Calculated properties

We ran HSE on Sc₂FeVO₆ (R3) (-0.8% biaxial strain in the (0001) plane) (remark: doubtful) and found that its calculated bandgap energy is 2.1 eV.
When BaP₂O₄H₄ (Ccce) is calculated with GW (G0W0@PBEsol), the calculated minimum vertical band gap is 7.696 eV.
We ran LDA on an atomically thin sheet of titanium disulfide (+3% biaxial strain in its plane) and found that its electron affinity (EA) is 5.9 eV.
We ran PET-OMat-S (machine-learned potential) on SnHgS2 (P-3m1) (remark: doubtful: it relaxed to a cell whose proportions differ from the given one's by over 8%) and found that its bulk modulus B0 is 14 GPa.
When Sr₂In₆Pb (P3̄m1) is calculated with HSE, the calculated bandgap energy is 0.0 eV.
We ran v2-sregTM on Pd₂PtNi₉ (P4/mmm) and found that its magnetic moment is 0.6 μ_B/atom.
We ran r²SCAN on MnMo₃Ga₄ (P4/mmm) (remark: not the ground state; doubtful: it includes the strain energy of another functional's geometry) and found that its enthalpy of formation is 0.1 eV/atom.
We ran GGA-PBEsol on scandium monotelluride (P6₃/mmc) and found that its enthalpy of formation is -1.2 eV/atom.